r2SCAN+rVV10 gives SiF4 adsorbed on bare Mo(110) (coverage 0.89 per nm², intact) (remark: at best metastable, as a reacted form is lower in r2SCAN+rVV10) a q_ads (Bader, net) of -1.03 e and a ΔΦ of 0.41 eV.
rev-vdW-DF2 predicts that the OSiO/Ru(10-15) adsorption system has a total net Bader charge summed over the adsorbate atoms of -0.57 e, a Δφ on adsorption at 1.35 nm² per adsorbate of 0.29 eV and a highest-frequency harmonic mode of the adsorbate of 933 cm⁻¹.